When hexagonal NiIr3(11-20) surface (space group P-6m2) (8.1-Å-thick slab) is calculated with HSE06 hybrid DFT, the calculated VBM–CBM gap is 0.00 eV.